First-principles data

| Formula | Symmetry | System | Method | Remark | Result |
|---|---|---|---|---|---|
| Ti3AlCN | P-3m1 | neutral N vacancy, 48-atom cell, from the pure elements | DFT-PBEsol | - | E_form 4.0 eV |
| rhombohedral Na2PbMnCl6 | R3, no. 146 | substitutional Cr impurity at the Mn site, 1 out of 4 | DFT-HSE06 | doubtful | computed maximum gap around the Fermi energy 2.289 eV; computed HOMO-LUMO gap 2.289 eV |
| tetragonal TaMo2CrN2 | P4mm, no. 99 | substitutional S impurity at the N site (next to 4 Cr, 1 Mo and 1 Ta), 1 out of 8 | DFT-r2SCAN | - | density of states within about 0.4 eV of the Fermi energy 0.382 states/eV per atom; spin polarization P close to the Fermi level 16.21 %; total spin moment per cell 9.272 Bohr magnetons; highest spin magnetic moment among all atomic sites 2.557 Bohr magnetons |
| wurtzite cadmium sulphide | P6_3mc, no. 186 | substitutional Zr impurity at the Cd site, 1 out of 18 | DFT-r2SCAN | doubtful: the moment doesn't fit the electron count, so bands are partly filled on this k-mesh | total spin moment per cell 1.75 Bohr magnetons; highest spin magnetic moment among all atomic sites 0.899 Bohr magnetons |
| MgZn3Se2Te2 | Cmm2 | - | r2SCAN-L | - | cell volume per atom 27 A^3/atom |
| La2Ni3Si2 | C2/m | (110) surface, 10.4 Å film | SCAN+rVV10 | doubtful: it includes the strain energy of another functional's geometry | surface formation energy 1.5 J/m2 |
| monoclinic Mg4NiO5 | C2/m, no. 12 | substitutional Ga impurity at the Ni site, 1 out of 5 | DFT-r2SCAN | - | total spin moment per cell 7 Bohr magnetons; highest spin magnetic moment among all atomic sites 1.541 Bohr magnetons |
| monoclinic Si6CGe5 | C2, no. 5 | - | DFT-r2SCAN | - | lattice constant a 11.89 Å; unit-cell parameter b 5.334 Å; cell parameter along the c axis 7.560 Å |